Calculated properties

Q: What does HSE06 + spin-orbit coupling give for cubic TiS<sub>2</sub>?
A: The undoped conductivity over relaxation time (300 K) is 0.023 ×10¹⁸ per Ω m s, the undoped conductivity over relaxation time (600 K) is 0.49 ×10¹⁸ per Ω m s and the undoped conductivity over relaxation time (900 K) is 1.8 ×10¹⁸ per Ω m s.

Task: estimate the r2SCAN + spin-orbit coupling result for Ge1 S4 Sc2 in Pnma.
Answer: undoped conductivity over relaxation time (600 K) 9.8e-06 ×10¹⁸ per Ω m s

Task: estimate the r2SCAN + spin-orbit coupling result for Cs3BAs2 in C2/c.
Answer: undoped conductivity over relaxation time (900 K) 7.9e-05 ×10¹⁸ per Ω m s

Q: What does r2SCAN + spin-orbit coupling give for K3Ag3As2 in R-3m?
A: The undoped conductivity over relaxation time (c, 600 K) is 6.3e-06 ×10¹⁸ per Ω m s.

Q: What does r2SCAN + spin-orbit coupling give for C<sub>7</sub>H<sub>9</sub>N<sub>2</sub>NaO<sub>6</sub> in P-1 (remark: The undoped crystal's own electrons and holes change the coefficient by 10 μV/K or more up to 10¹⁸ per cm³ at 900 K, and the second set's often at heavier doping and lower temperature too. Those values hang on the gap, and on giving electrons and holes the same relaxation time. r2SCAN usually makes a gap too narrow. HSE06 gives these bands a gap of 2.17 eV; The holes are so heavy that they may hop rather than move in bands, which the calculation assumes)?
A: The undoped conductivity over relaxation time (third, 900 K) is 6.3e-06 ×10¹⁸ per Ω m s.

Task: estimate the r2SCAN + spin-orbit coupling result for As1 Bi3 S6 in P2<sub>1</sub>/m (remark: The undoped crystal's own electrons and holes change the coefficient by 10 μV/K or more up to 10¹⁸ per cm³ at 600 K and up to 10²⁰ at 900 K, and the second set's often at heavier doping and lower temperature too. Those values, of which some even have their sign reversed, hang on the gap, and on giving electrons and holes the same relaxation time. r2SCAN usually makes a gap too narrow. HSE06 gives these bands a gap of 0.95 eV).
Answer: undoped conductivity over relaxation time (300 K) 3.4e-05 ×10¹⁸ per Ω m s

Q: What does r2SCAN + spin-orbit coupling give for YCuOS in P4/nmm?
A: The undoped conductivity over relaxation time (900 K) is 4.4e-05 ×10¹⁸ per Ω m s.

Q: What does HSE06 + spin-orbit coupling give for Bi2 Sb2 Se3 Te3 in R3m?
A: The undoped conductivity over relaxation time (600 K) is 1.1 ×10¹⁸ per Ω m s and the undoped conductivity over relaxation time (900 K) is 2.4 ×10¹⁸ per Ω m s.

Q: What does r2SCAN + spin-orbit coupling give for Ca1 S4 Y2 in Pnma?
A: The undoped conductivity over relaxation time (900 K) is 3.7e-05 ×10¹⁸ per Ω m s.

Q: What does HSE06 + spin-orbit coupling give for Ge1 S1 Sb1 in Pnna?
A: The undoped conductivity over relaxation time (a, 900 K) is 4.7e-05 ×10¹⁸ per Ω m s, the undoped conductivity over relaxation time (b, 900 K) is 6.1e-05 ×10¹⁸ per Ω m s and the undoped conductivity over relaxation time (c, 900 K) is 6.3e-05 ×10¹⁸ per Ω m s.

Task: estimate the r2SCAN + spin-orbit coupling result for GeSeS in P21/c.
Answer: undoped conductivity over relaxation time (900 K) 5.3e-05 ×10¹⁸ per Ω m s

Q: What does r2SCAN + spin-orbit coupling give for PtGeS3 in C2/m?
A: The undoped conductivity over relaxation time (best conducting, 600 K) is 1.7e-05 ×10¹⁸ per Ω m s and the undoped conductivity over relaxation time (second, 600 K) is 1.4e-05 ×10¹⁸ per Ω m s.

Q: What does r2SCAN + spin-orbit coupling give for I3 La1 in Cmcm?
A: The undoped conductivity over relaxation time (a, 900 K) is 1.7e-05 ×10¹⁸ per Ω m s, the undoped conductivity over relaxation time (b, 900 K) is 1.8e-05 ×10¹⁸ per Ω m s and the undoped conductivity over relaxation time (c, 900 K) is 4.6e-05 ×10¹⁸ per Ω m s.

Task: estimate the r2SCAN + spin-orbit coupling result for Li2SnS3 in C2/c.
Answer: undoped conductivity over relaxation time (second, 900 K) 0.00020 ×10¹⁸ per Ω m s and undoped conductivity over relaxation time (third, 900 K) 0.00017 ×10¹⁸ per Ω m s

Task: estimate the HSE06 + spin-orbit coupling result for Ag1 P1 Se3 in C2/m.
Answer: undoped conductivity over relaxation time (best conducting, 900 K) 0.0022 ×10¹⁸ per Ω m s, undoped conductivity over relaxation time (second, 900 K) 0.0011 ×10¹⁸ per Ω m s and undoped conductivity over relaxation time (third, 900 K) 0.0010 ×10¹⁸ per Ω m s

Q: What does r2SCAN + spin-orbit coupling give for Ba1 Ca2 Sb2 in P-3m1 (remark: The undoped crystal's own electrons and holes change the coefficient by 10 μV/K or more up to 10¹⁸ per cm³ at 900 K, and the second set's often at heavier doping and lower temperature too. Those values hang on the gap, and on giving electrons and holes the same relaxation time. r2SCAN usually makes a gap too narrow. HSE06 gives these bands a gap of 1.62 eV)?
A: The undoped conductivity over relaxation time (a, 600 K) is 1e-05 ×10¹⁸ per Ω m s and the undoped conductivity over relaxation time (c, 600 K) is 8e-06 ×10¹⁸ per Ω m s.

Q: What does r2SCAN + spin-orbit coupling give for Ca1 Ge2 in P-3m1 (remark: The undoped crystal's own electrons and holes change the coefficient by 10 μV/K or more up to 10²⁰ per cm³ at 300 K, up to 10²⁰ at 600 K and up to 10²⁰ at 900 K, and the second set's often at heavier doping and lower temperature too. Those values, of which some even have their sign reversed, hang on the overlap, and on giving electrons and holes the same relaxation time. r2SCAN can close a real gap. HSE06 gives these bands no gap)?
A: The undoped conductivity over relaxation time (c, 300 K) is 51 ×10¹⁸ per Ω m s, the undoped conductivity over relaxation time (c, 600 K) is 47 ×10¹⁸ per Ω m s and the undoped conductivity over relaxation time (c, 900 K) is 48 ×10¹⁸ per Ω m s.

Q: What does r2SCAN + spin-orbit coupling give for Mg1 Se5 Zn4 in P3m1?
A: The undoped conductivity over relaxation time (900 K) is 3.1e-05 ×10¹⁸ per Ω m s.

Q: What does HSE06 + spin-orbit coupling give for Ba3 Bi2 O9 Sr1 in P-3m1?
A: The undoped conductivity over relaxation time (a, 900 K) is 0.0020 ×10¹⁸ per Ω m s and the undoped conductivity over relaxation time (c, 900 K) is 0.0012 ×10¹⁸ per Ω m s.

Task: estimate the HSE06 + spin-orbit coupling result for S2 W1 in P-6m2.
Answer: undoped conductivity over relaxation time (c, 900 K) 0.00022 ×10¹⁸ per Ω m s

Q: What does HSE06 + spin-orbit coupling give for Sb2 Sn2 Te5 in P-3m1?
A: The undoped conductivity over relaxation time (c, 900 K) is 1.3 ×10¹⁸ per Ω m s.

Q: What does HSE06 + spin-orbit coupling give for B1 Ca3 N3 in P4/mmm?
A: The undoped conductivity over relaxation time (600 K) is 1.9e-05 ×10¹⁸ per Ω m s.

Task: estimate the r2SCAN + spin-orbit coupling result for N6 Si2 Sr5 in C2/c.
Answer: undoped conductivity over relaxation time (best conducting, 900 K) 7.5e-05 ×10¹⁸ per Ω m s, undoped conductivity over relaxation time (second, 900 K) 7.1e-05 ×10¹⁸ per Ω m s and undoped conductivity over relaxation time (third, 900 K) 5.9e-05 ×10¹⁸ per Ω m s

Q: What does HSE06 + spin-orbit coupling give for Cu3VTe3S in R3m?
A: The undoped conductivity over relaxation time (a, 600 K) is 0.00071 ×10¹⁸ per Ω m s, the undoped conductivity over relaxation time (a, 900 K) is 0.031 ×10¹⁸ per Ω m s, the undoped conductivity over relaxation time (c, 600 K) is 0.00039 ×10¹⁸ per Ω m s and the undoped conductivity over relaxation time (c, 900 K) is 0.018 ×10¹⁸ per Ω m s.